First-principles data

ring cleavage of cyclo[SiSiSi]* to give SiSiSi* on the (10-15) facet of Ru
functional: RPBE//rev-vdW-DF2
remark: not checked against measurements; an adsorbate's atoms are at most weakly bonded to each other
ΔEr (each adsorbed species calculated separately): -0.84 eV

outward diffusion of H at the Si-terminated NiSi2(111) surface, the most weakly bound atom of an adsorbed layer of 9.8 H atoms/nm² (5 per cell), with the others left on the surface, from its most stable site up to 2.58 Å deep to that on the surface
functional: r2SCAN+rVV10 on rescaled rev-vdW-DF2 geometries
remark: not checked against measurements
overall electronic energy barrier (w/o ZPVE): 0.30 eV

GaP (gallium monophosphide), H interstitial (H_i), lowest-energy configuration for each charge state
functional: DD-r2SCAN
remark: not checked against measurements
minimum principal component of the elastic dipole tensor, charge state +1, Fermi level at the valence band maximum (positive for expansion): 4.9 eV
middle principal elastic dipole moment at charge +1, Fermi level at VBM (sign convention: positive expands the crystal): 4.9 eV
largest principal elastic dipole component, q = +1, Fermi level referenced to and set at the VBM (positive sign for lattice dilation): 9.7 eV

SiC (polytype 3C, space group F-43m, dopant In, C-site dopant occupancy 6.25%, concentration 3.0×10²¹ cm⁻³), neutral dopants in a periodic supercell, undoped r2SCAN lattice parameters, without SOC
functional: TASK on r2SCAN geometries
remark: not checked against measurements; the valence band edge is ill-defined
calculated mean energy of the In p level in the gap (above the valence band edge): 1.49 eV
calculated bottom of the In p level in the gap (above the valence band edge): 0.99 eV
calculated top of the In p level in the gap (above the valence band edge): 1.97 eV
filling fraction of the gap level with In p character: 85 %
share on In of the In p level in the gap: 32 %

Ti(N(CH3)2) adsorbed on Si/Ti-terminated C54-TiSi2(131) (axes a < b < c)
functional: rev-vdW-DF2
q_Bader(ads): 0.58 e
adsorption-induced work function change at a coverage of one adsorbate per 1.11 nm²: -0.77 eV
top harmonic vibrational frequency of the adsorbed species: 2978 cm⁻¹

W(110) + (2×1)-O(3-fold hollow) at θ = 1/2, reaction aniline → C6H6N* + H* (by C-H scission, with the H going to the surface's O), supercell area of 1.13 nm²
functional: optB88-vdW//r2SCAN+rVV10
remark: r2SCAN+rVV10 missed its lab check on barriers
reaction barrier from the adsorbed state: 1.31 eV
transition-state energy relative to the separated reactants: 0.01 eV

quartz (silicon(IV) oxide) in P3221, no. 154, Ga-N pair (Ga_Si–N_O), q = -1, S = 1/2, approximately C1 symmetry
functional: DFT-HSE06
total spin-up minus spin-down population of the Ga atoms: 0.00 electrons
total spin-up minus spin-down population of the N atoms: 0.91 electrons
total spin-up minus spin-down population of the O atoms: 0.07 electrons
total spin-up minus spin-down population of the Si atoms: 0.02 electrons

NH2 adsorbed on bare TiN(100), coverage 0.86 per nm², intact
functional: RPA@PBEsol//r2SCAN+rVV10
remark: not checked against measurements
E_slab+ads − E_slab − E_ads,free: -2.66 eV